r2SCAN+rVV10 run on hydroxylated monoclinic HfO2(001), with 7.6 bridging OH per nm², band of the O-H stretch of OH bonded to two Hf (4 modes per cell), 1.1 nm² cell (remark: not checked against measurements) finished: infrared intensity (per cell, field normal to the surface) = 44 km/mol
rev-vdW-DF2 run on Ru(0001) + 1/4 ML O (hcp hollows, 2×2), band of the skeletal bend at N bonded to two C, Ru and Ti (the lower in wavenumber of 2 such; one mode per cell) at the reacting site after the step Ti(NMe2)4 → Ti(NMe2)3* + NMe2*, cell covering 1.0 square nanometres (remark: not checked against measurements; the product may have lower forms) finished: infrared intensity (per cell, field normal to the surface) = 1.9 km/mol
rev-vdW-DF2 run on Q³ α-cristobalite SiO₂(101) surface (4.9 SiOH nm⁻²), band of the skeletal bend at Ru bonded to six C and O (mixed with the skeletal bend at C bonded to O and Ru; skeletal bend at CH bonded to two C and Ru; one mode per cell) at the reacting site after the step Ru(chd)(CO)3 → Ru(chd)(CO)2* + CO (chd = 1,3-cyclohexadiene), cell covering 1.6 square nanometres (remark: not checked against measurements; the product may have lower forms) finished: infrared intensity (per cell, field normal to the surface) = 7.9 km/mol
r2SCAN+rVV10 run on amorphous Si3N4 with 4.3 NH2 and 4.3 NH per nm², band of the rock of CH3 bonded to N (the 2nd highest in wavenumber of 4 such; one mode per cell) at the reacting site after the step N-H* + Hf(NMe2)4 → N-Hf(NMe2)3* + HNMe2, 1.2 nm² cell (remark: not checked against measurements; one small patch, and a learned potential made the glass; the product may have lower forms) finished: infrared intensity (per cell, field normal to the surface) = 0.5 km/mol
r2SCAN+rVV10 run on H-terminated Si(100)-(2×1) (one H per dimer atom), band of the umbrella of CH3 bonded to C (4 modes per cell) at the reacting site after the step Si-H* + Ir(acac)3 → Si-Ir(acac)2* + Hacac, cell covering 1.2 square nanometres (remark: not checked against measurements; the product may have lower forms) finished: infrared intensity (per cell, field normal to the surface) = 1.2 km/mol
rev-vdW-DF2 run on AlN(10-10), with one NH2 on each top Al and one H on each top N, band of the bend of NH bonded to three Al (the 2nd highest in wavenumber of 3 such; one mode per cell) at the reacting site after the step N-H* + N-Hf(NH2)3* → (N)2Hf(NH2)2* + NH3 (earlier: HfCl4 binds at N-H and loses Cl as HCl, then NH3 replaces the grafted group's Cl with NH2, releasing HCl (three times)), 0.9 nm² cell (remark: not checked against measurements; the product may have lower forms) finished: infrared intensity (per cell, field normal to the surface) = 0.0 km/mol
rev-vdW-DF2 run on a-InGaZnO₄ surface at a coverage of 6.9 OH/nm², band of the bend of OH bonded to In and Zn (the higher in wavenumber of 2 such; one mode per cell) at the reacting site after the step O-H* + O-SiH2(NHtBu)* → (O)2SiH2* + tBuNH2 (earlier: SiH2(NHtBu)2 binds at O-H and loses NHtBu as tBuNH2), cell covering 1.2 square nanometres (remark: not checked against measurements; one small patch, and a learned potential made the glass; the product may have lower forms) finished: infrared intensity (per cell, field normal to the surface) = 0.5 km/mol
rev-vdW-DF2 run on bare Al(111), band of the rock of CH3 bonded to Si (the highest in wavenumber of 3 such; 3 modes per cell) at the reacting site after the step SiMe3(NMe2) → SiMe3* + NMe2*, 1.1 nm² cell (remark: not checked against measurements; the product may have lower forms) finished: infrared intensity (per cell, field normal to the surface) = 61 km/mol
DFT-PBEsol run on bare β-Ga2O3(010), band of the rock of CH3 bonded to Si (mixed with the antisymmetric Si-C stretch of CH3 bonded to Si; the 3rd highest in wavenumber of 3 such; 2 modes per cell) at the reacting site after the step SiMe3(NMe2) → SiMe3* + NMe2*, 1.4 nm² cell (remark: not checked against measurements; the product may have lower forms; rough, from few k-points) finished: infrared intensity (per cell, summed over both in-plane directions) = 2.5 km/mol
r2SCAN+rVV10 run on zinc-blende ZnS(110) with 1 ML of H₂S (one per surface Zn), one-third dissociated into SH and H, band of the rock of CH3 bonded to Si (mixed with the antisymmetric Si-C stretch of CH3 bonded to Si; the 2nd highest in wavenumber of 3 such; 2 modes per cell) at the reacting site after the step S-H* + SiMe3(NMe2) → S-SiMe3* + HNMe2, cell covering 1.2 square nanometres (remark: not checked against measurements; the product may have lower forms) finished: infrared intensity (per cell, field normal to the surface) = 5.3 km/mol
rev-vdW-DF2 run on bare Mo(110), band of the skeletal bend at N bonded to two C and two Mo (mixed with the rock of CH3 bonded to N; the higher in wavenumber of 2 such; one mode per cell) at the reacting site after the step SiMe3(NMe2) → SiMe3* + NMe2*, 1.1 nm² cell (remark: not checked against measurements; the product may have lower forms) finished: infrared intensity (per cell, field normal to the surface) = 0.0 km/mol
rev-vdW-DF2 run on hydroxylated α-Al2O3(0001), with 15.3 bridging OH per nm², band of the symmetric Si-C stretch of CH3 bonded to Si (one mode per cell) at the reacting site after the step O-H* + O-SiMe2(NMe2)* → (O)2SiMe2* + HNMe2 (earlier: SiMe2(NMe2)2 binds at O-H and loses NMe2 as HNMe2), 1.4 nm² cell (remark: not checked against measurements; the product may have lower forms) finished: infrared intensity (per cell, field normal to the surface) = 0.0 km/mol
DFT-PBEsol run on clean (111) surface of copper, band of the antisymmetric C-H stretch of CH2 bonded to C and S (mixed with the antisymmetric C-H stretch of CH3 bonded to C; one mode per cell) at the reacting site after the step EtSH → SEt* + H* (EtSH dissociates at a bond to H), cell covering 0.9 square nanometres (remark: not checked against measurements; the product may have lower forms) finished: infrared intensity (per cell, field normal to the surface) = 8.3 km/mol
r2SCAN+rVV10 run on clean 2×1-reconstructed Si₀.₂₅Ge₀.₇₅(001) surface, band of the wag of BH2 bonded to Si (one mode per cell) at the reacting site after the step BH3(g) → BH2* + H* (at the two atoms of one dimer (bare Si and bare Si)), cell covering 2.5 square nanometres (remark: not checked against measurements; the product may have lower forms) finished: infrared intensity (per cell, field normal to the surface) = 6.0 km/mol
DFT-PBEsol run on bare Rh(111), band of the rock of CH3 bonded to C (mixed with the wag of CH2 bonded to C and Zn; the 2nd highest in wavenumber of 4 such; one mode per cell) at the reacting site after the step ZnEt2 → ZnEt* + Et*, 1.0 nm² cell (remark: not checked against measurements; the product may have lower forms) finished: infrared intensity (per cell, field normal to the surface) = 57 km/mol
r2SCAN+rVV10 run on GaN(10-10), with one NH2 on each top Ga and one H on each top N, band of the rock of CH3 bonded to Si (mixed with the antisymmetric Si-C stretch of CH3 bonded to Si; the 2nd highest in wavenumber of 3 such; 2 modes per cell) at the reacting site after the step N-H* + SiMe3(NMe2) → N-SiMe3* + HNMe2, 1.0 nm² cell (remark: not checked against measurements; the product may have lower forms) finished: infrared intensity (per cell, field normal to the surface) = 4.4 km/mol